Calculated properties

BiSbI6 (R3, no. 146) was studied in PBE+D3(BJ) (remark: without LO-TO splitting), where its maximum zone-center phonon frequency (no LO-TO splitting) equals 151 cm-1.

Within PET-OMat-S (machine-learned potential), Al2In3P4As (R3m, no. 160) (remark: without LO-TO splitting) is found to have a maximum zone-center phonon frequency (no LO-TO splitting) of 437 cm-1.

SnSi2Ge3 (P3m1, no. 156) was studied in PET-OMat-S (machine-learned potential) (remark: without LO-TO splitting), where its maximum zone-center phonon frequency (no LO-TO splitting) equals 377 cm-1.

Within PET-OMat-S (machine-learned potential), Cu3Co (Fm-3m, no. 225) (remark: without LO-TO splitting) is found to have a maximum zone-center phonon frequency (no LO-TO splitting) of 246 cm-1.

Within PET-OMat-S+D3(BJ) (machine-learned potential), Hg5Se2Te3 (C2) (remark: without LO-TO splitting) is found to have a maximum zone-center phonon frequency (no LO-TO splitting) of 164 cm-1.

Al3Ga2P3As2 (Imm2, no. 44) was studied in PET-MAD-S 1.6 (machine-learned potential) (remark: without LO-TO splitting), where its maximum zone-center phonon frequency (no LO-TO splitting) equals 427 cm-1.

Within EAM (force field), Cu5Au2 (C2/m, no. 12) (remark: doubtful: it relaxed to a cell whose proportions differ from the given one's by over 8%; without LO-TO splitting) is found to have a maximum zone-center phonon frequency (no LO-TO splitting) of 259 cm-1.

NiFeMn (Pmmm, no. 47) was studied in MACE-MPA-0 (machine-learned potential) (remark: without LO-TO splitting), where its maximum zone-center phonon frequency (no LO-TO splitting) equals 244 cm-1.

Pb4Pt (Ccce, no. 68) was studied in PBEsol (remark: without LO-TO splitting), where its maximum zone-center phonon frequency (no LO-TO splitting) equals 121 cm-1.

WHfN2 (P-3m1, no. 164) was studied in SevenNet-0 (machine-learned potential) (remark: without LO-TO splitting), where its maximum zone-center phonon frequency (no LO-TO splitting) equals 653 cm-1.

Within PET-MAD-S 1.6+D3(BJ) (machine-learned potential), PtSnS4 (P2/m, no. 10) (remark: without LO-TO splitting) is found to have a maximum zone-center phonon frequency (no LO-TO splitting) of 338 cm-1.

ordered Hg0.2Zn0.8S (R3m, no. 160) was studied in Stillinger-Weber (force field) (remark: without LO-TO splitting), where its maximum zone-center phonon frequency (no LO-TO splitting) equals 463 cm-1.

Fe2Ni3 (R-3m) was studied in EAM (force field) (remark: without LO-TO splitting), where its maximum zone-center phonon frequency (no LO-TO splitting) equals 449 cm-1.

Al3CuPt (P3m1, no. 156) was studied in PBE (remark: without LO-TO splitting), where its maximum zone-center phonon frequency (no LO-TO splitting) equals 363 cm-1.

ordered Cs0.5K0.5Br (R-3m, no. 166) was studied in PBE (remark: without LO-TO splitting), where its maximum zone-center phonon frequency (no LO-TO splitting) equals 108 cm-1.

Within PET-MAD-S 1.6 (machine-learned potential), CdCu2Li (P63/mmc, no. 194) (remark: without LO-TO splitting) is found to have a maximum zone-center phonon frequency (no LO-TO splitting) of 416 cm-1.

Within PBEsol, Na2ZnSnO4 (C2/m) (remark: without LO-TO splitting) is found to have a maximum zone-center phonon frequency (no LO-TO splitting) of 560 cm-1.

ScSbSe2Te (R3m, no. 160) was studied in PET-OMAD-S+D3(BJ) (machine-learned potential) (remark: without LO-TO splitting), where its maximum zone-center phonon frequency (no LO-TO splitting) equals 260 cm-1.

Within PBEsol, Cu2RbCsO4 (Amm2, no. 38) (remark: without LO-TO splitting) is found to have a maximum zone-center phonon frequency (no LO-TO splitting) of 660 cm-1.

NiFeB (Ima2, no. 46) was studied in MACE-MPA-0 (machine-learned potential) (remark: without LO-TO splitting), where its maximum zone-center phonon frequency (no LO-TO splitting) equals 486 cm-1.

Within PET-OMat-S (machine-learned potential), Co2MoVSi2 (Pmn21, no. 31) (remark: without LO-TO splitting) is found to have a maximum zone-center phonon frequency (no LO-TO splitting) of 439 cm-1.

MoTi3N2 (Imm2, no. 44) was studied in PET-OMAD-S (machine-learned potential) (remark: without LO-TO splitting), where its maximum zone-center phonon frequency (no LO-TO splitting) equals 654 cm-1.

Within SevenNet-0 (machine-learned potential), CsKSe (F-43m) (remark: without LO-TO splitting) is found to have a maximum zone-center phonon frequency (no LO-TO splitting) of 79 cm-1.

Al2AgTi (P4/mmm, no. 123) was studied in EAM (force field) (remark: doubtful: it relaxed to a cell whose proportions differ from the given one's by over 8%; without LO-TO splitting), where its maximum zone-center phonon frequency (no LO-TO splitting) equals 274 cm-1.